Simulation summary

trigonal InBiTeO₆ (P312, trigonal) by r2SCAN → heat of formation -1.39 eV per atom
KBaGa (Cmcm) by r2SCAN → heat of formation -0.27 eV per atom
tetragonal La₅GaSn₂ intermetallic (I4/mcm, tetragonal) by r2SCAN → heat of formation -0.74 eV per atom
Sn3SbTe2 (Immm) by r2SCAN+rVV10 → heat of formation -0.17 eV per atom
trigonal thallium titanium sulfide TlTi₃S₆ (P3̄m1, trigonal) by r2SCAN → heat of formation -1.39 eV per atom
ZrSi2O6 (C2/c) by r2SCANh → heat of formation -3.24 eV per atom
tetragonal Fe₂Be intermetallic (I4/mcm, tetragonal) by r2SCAN → heat of formation -0.06 eV per atom
Fe7Ni2 (P-3m1) by r2SCAN → heat of formation -0.04 eV per atom
orthorhombic Y₃NiSn₃ intermetallic (Imm2, orthorhombic) by r2SCAN+rVV10 → heat of formation -0.73 eV per atom
cubic Mg₇Ga intermetallic (Fm3̄m, cubic) by r2SCAN → heat of formation -0.01 eV per atom
Sc2GaSn3 (Amm2) by r2SCAN → heat of formation -0.46 eV per atom
Ca3Mg4In4 (Immm) by r2SCAN → heat of formation -0.37 eV per atom
Ti3Tc (Immm) by r2SCAN → heat of formation -0.32 eV per atom
monoclinic potassium sodium niobium oxide KNaNb₂O₆ (Pm, monoclinic) by r2SCAN → heat of formation -2.75 eV per atom
monoclinic MnO₅Se (C2/c, monoclinic) by r2SCAN → heat of formation -1.08 eV per atom
monoclinic calcium tantalum oxide Ca₄Ta₂O₉ (P2₁/c, monoclinic) by HSE06 → heat of formation -3.15 eV per atom
orthorhombic AsPO₅ (P2₁2₁2₁, orthorhombic) by r2SCAN → heat of formation -1.74 eV per atom
monoclinic ScP₃O₉ (Cc, monoclinic) by r2SCAN → heat of formation -2.68 eV per atom
tetragonal manganese silicide MnSi₂ (P4/mmm, tetragonal) by r2SCAN → heat of formation -0.19 eV per atom
hexagonal indium niobium sulfide InNbS₂ (P6̄m2, hexagonal) by r2SCAN+rVV10 → heat of formation -1.03 eV per atom
hexagonal zinc vanadium oxide Zn₂V₃O₈ (P6₃mc, hexagonal) by r2SCAN+U → heat of formation -2.21 eV per atom
monoclinic potassium silver zirconium telluride KAgZrTe₃ (P2₁/m, monoclinic) by r2SCAN+rVV10 → heat of formation -0.95 eV per atom
CaCu4Ga (P-6m2) by r2SCAN → heat of formation -0.21 eV per atom
Mo3Mn3B8 (Pmm2) by r2SCAN → heat of formation -0.44 eV per atom
rhombohedral cadmium aluminum bismuth telluride CdAlBiTe (R3m, rhombohedral) by B3LYP → heat of formation -0.45 eV per atom
brownmillerite-type GaMnCa₂O₅ (Pnma, orthorhombic) by r2SCAN → heat of formation -2.66 eV per atom
CoPd (Cmcm) by r2SCAN → heat of formation 0.03 eV per atom
trigonal HgAsP (P3m1, trigonal) by optB86b-vdW → heat of formation 0.06 eV per atom
La3SnO2 (I4/mmm) by r2SCAN → heat of formation -2.40 eV per atom
rhombohedral barium calcium silicide Ba₃CaSi₈ (R32, rhombohedral) by r2SCAN → heat of formation -0.42 eV per atom
cubic cadmium palladium oxide Cd₆PdO₈ (Fm3̄m, cubic) by r2SCAN → heat of formation -1.13 eV per atom
SrMg2Ga2N4 (Cm) by r2SCANh → heat of formation -0.83 eV per atom